Simulation summary

Pd2VGe (P63/mmc), double counting: fixed, bands: pbesol, kelvin: 600 | PBEsol+DMFT at 600 K with a fixed double counting | magnetic ions' share of the states at the poorer edge of the gap by DMFT, taken as 0 if there is no gap or a wide band sets it 0.00 %
Pd7Se2 (P21/c) | r2SCAN | shear modulus 33 GPa | Young's modulus 92 GPa
ZnSnSb2 (R3m), temperature: 300, doping: 20 | a constant relaxation time in r2SCAN with spin-orbit coupling | Seebeck coefficient with 10²⁰ electrons per cm³ at 300 K from the bands alone -18 μV/K | Seebeck coefficient with 10²⁰ holes per cm³ at 300 K from the bands alone -9 μV/K
ordered Ba0.875Sr0.125TiO3 (I4mm) | HSE06 | density 5.90 g/cm³ | energy above competing phases 4 meV/atom